DFT results

When Ca₂NiAl₄Ge₂ in I4/mmm (start: r²SCAN) is calculated with G0W0@r2SCAN, the Fermi-level renormalisation factor Z from single-shot GW on r²SCAN is 0.70, the band narrowing at E_F from r2SCAN to G0W0 is -9 % and the occupied quasiparticle bandwidth from one-shot GW on r2SCAN is 8.51 eV.
When L21 Cu₂TiAl (start: r²SCAN) is calculated with G0W0@r2SCAN, the Fermi-level renormalisation factor Z from single-shot GW on r²SCAN is 0.65, the band narrowing at E_F from r2SCAN to G0W0 is 4 % and the occupied quasiparticle bandwidth from one-shot GW on r2SCAN is 10.29 eV.
We ran G0W0@r2SCAN on PdTe2 in P-3m1 (start: r²SCAN) and found that its Fermi-level renormalisation factor Z from single-shot GW on r²SCAN is 0.74, its band narrowing at E_F from r2SCAN to G0W0 is -5 % and its occupied quasiparticle bandwidth from one-shot GW on r2SCAN is 6.31 eV.
When LiTiSe2 in P-3m1 (start: r²SCAN) is calculated with G0W0@r2SCAN, the Fermi-level renormalisation factor Z from single-shot GW on r²SCAN is 0.59, the band narrowing at E_F from r2SCAN to G0W0 is 6 % and the occupied quasiparticle bandwidth from one-shot GW on r2SCAN is 7.00 eV.
When ScZr4Te8 in C2/m (start: r²SCAN) is calculated with G0W0@r2SCAN, the Fermi-level renormalisation factor Z from single-shot GW on r²SCAN is 0.662, the band narrowing at E_F from r2SCAN to G0W0 is -3 % and the occupied quasiparticle bandwidth from one-shot GW on r2SCAN is 5.90 eV.
When Ta2NbSe2S4 in Cm (start: r²SCAN) is calculated with G0W0@r2SCAN, the Fermi-level renormalisation factor Z from single-shot GW on r²SCAN is 0.632, the band narrowing at E_F from r2SCAN to G0W0 is -9 % and the occupied quasiparticle bandwidth from one-shot GW on r2SCAN is 6.26 eV.
When Li₂Ca₂Cu₁₅ in R-3m (start: r²SCAN) is calculated with G0W0@r2SCAN, the Fermi-level renormalisation factor Z from single-shot GW on r²SCAN is 0.71, the band narrowing at E_F from r2SCAN to G0W0 is 9 % and the occupied quasiparticle bandwidth from one-shot GW on r2SCAN is 8.71 eV.
We ran G0W0@r2SCAN on Hf₂Au in I4/mmm (start: r²SCAN) and found that its Fermi-level renormalisation factor Z from single-shot GW on r²SCAN is 0.72, its band narrowing at E_F from r2SCAN to G0W0 is 0.00 % and its occupied quasiparticle bandwidth from one-shot GW on r2SCAN is 8.84 eV.
When Y₂AgAl₃ in R-3m (start: r²SCAN) is calculated with G0W0@r2SCAN, the Fermi-level renormalisation factor Z from single-shot GW on r²SCAN is 0.71, the band narrowing at E_F from r2SCAN to G0W0 is 2 % and the occupied quasiparticle bandwidth from one-shot GW on r2SCAN is 9.01 eV.
We ran G0W0@r2SCAN on La₄Sb₂I₃ in P-3m1 (start: r²SCAN) and found that its Fermi-level renormalisation factor Z from single-shot GW on r²SCAN is 0.65, its band narrowing at E_F from r2SCAN to G0W0 is -64 % and its occupied quasiparticle bandwidth from one-shot GW on r2SCAN is 1.42 eV.
When ZrTaC2 in R-3m (start: r²SCAN) is calculated with G0W0@r2SCAN, the Fermi-level renormalisation factor Z from single-shot GW on r²SCAN is 0.75, the band narrowing at E_F from r2SCAN to G0W0 is -3 % and the occupied quasiparticle bandwidth from one-shot GW on r2SCAN is 7.41 eV.